monoclinic Mo2W2Se7S (Cm, monoclinic) by rVV10 => lowest optical phonon at the zone centre (negative if imaginary) 22.93 cm⁻¹
rhombohedral CdPbF6 (R-3, rhombohedral) by r2SCAN meta-GGA (remark: without LO-TO splitting) => highest zone-center phonon 525 cm-1